Q: What does RPBE give for the (112) surface of Ni2MnGe (I4/mmm) (slab: large)?
A: The RPBE-calculated hydrogen adsorption energy ΔE_H* is -0.52 eV, the RPBE-calculated chlorine adsorption energy ΔE_Cl* is -1.09 eV and the RPBE adsorption energy difference E_ads(H) − E_ads(Cl) is 0.57 eV.

Q: What does RPBE give for a monoclinic Ag8In3(113) slab (C2/m) (remark: relaxed again to a volume 8% larger than its try's)?
A: The RPBE-calculated hydrogen adsorption energy ΔE_H* is 0.29 eV.

Q: What does RPBE give for an orthorhombic W2Mo(001) slab (Fmmm)?
A: The RPBE-calculated hydrogen adsorption energy ΔE_H* is -0.62 eV, the ΔE_OH* (RPBE) is -0.918 eV and the RPBE adsorption energy of H relative to that of OH is 0.29 eV.

Task: estimate the RPBE result for tetragonal MoBe12 (I4/mmm) (remark: −0.81 eV and −0.99 eV on other faces).
Answer: RPBE-calculated hydrogen adsorption energy ΔE_H* -0.63 eV

Q: What does RPBE give for a monoclinic LaNi2In2(310) slab (C2/m)?
A: The RPBE-calculated hydrogen adsorption energy ΔE_H* is -0.18 eV, the ΔE_OH* (RPBE) is -0.85 eV and the RPBE adsorption energy of H relative to that of OH is 0.67 eV.

Task: estimate the RPBE result for an orthorhombic Zr3Fe2Si3(010) slab (Cmcm).
Answer: RPBE-calculated hydrogen adsorption energy ΔE_H* -0.33 eV

Task: estimate the RPBE result for an orthorhombic V2Rh5Ge(221) slab (Cmmm) (slab: large).
Answer: RPBE-calculated hydrogen adsorption energy ΔE_H* -0.57 eV, RPBE-calculated nitrogen adsorption energy ΔE_N* -0.58 eV and RPBE adsorption energy difference E_ads(H) − E_ads(N) 0.015 eV

Q: What does RPBE give for the (001) surface of Ta4Nb2W3 (I4/mmm) (slab: large)?
A: The RPBE-calculated hydrogen adsorption energy ΔE_H* is -0.69 eV.

Task: estimate the RPBE result for the (001) surface of La3AsTe3 (P21/m).
Answer: RPBE-calculated hydrogen adsorption energy ΔE_H* 0.80 eV, ΔE_OH* (RPBE) 0.15 eV and RPBE adsorption energy of H relative to that of OH 0.65 eV

Task: estimate the RPBE result for monoclinic Cu2GaTe3 (Cc) (remark: relaxed again to a volume 9% larger than its try's).
Answer: RPBE-calculated hydrogen adsorption energy ΔE_H* 0.40 eV

Q: What does RPBE give for an orthorhombic Fe5B6(131) slab (Cmmm)?
A: The RPBE-calculated hydrogen adsorption energy ΔE_H* is -0.35 eV, the ΔE_CH3* (RPBE) is 0.43 eV and the RPBE adsorption energy of H relative to that of CH3 is -0.78 eV.

Task: estimate the RPBE result for a monoclinic Pd5Te2(20-1) slab (C2/m).
Answer: RPBE-calculated hydrogen adsorption energy ΔE_H* -0.22 eV, ΔE_CO* (RPBE) -0.987 eV and RPBE adsorption energy of H relative to that of CO 0.77 eV

Q: What does RPBE give for a tetragonal Hf3Tc2Ni(001) slab (P4/mmm)?
A: The RPBE-calculated hydrogen adsorption energy ΔE_H* is -0.42 eV, the RPBE-calculated sulfur adsorption energy ΔE_S* is -3.33 eV and the RPBE adsorption energy difference E_ads(H) − E_ads(S) is 2.91 eV.

Q: What does RPBE give for a cubic ScZr3N(100) slab (Pm-3m)?
A: The RPBE-calculated hydrogen adsorption energy ΔE_H* is -0.697 eV.

Task: estimate the RPBE result for the (111) surface of Ti3AlO (Pm-3m) (slab: large).
Answer: RPBE-calculated hydrogen adsorption energy ΔE_H* -1.23 eV

Q: What does RPBE give for the (112) surface of NbPd6Al (P4/mmm) (slab: large)?
A: The RPBE-calculated hydrogen adsorption energy ΔE_H* is -0.36 eV, the RPBE-calculated sulfur adsorption energy ΔE_S* is -1.822 eV and the RPBE adsorption energy difference E_ads(H) − E_ads(S) is 1.46 eV.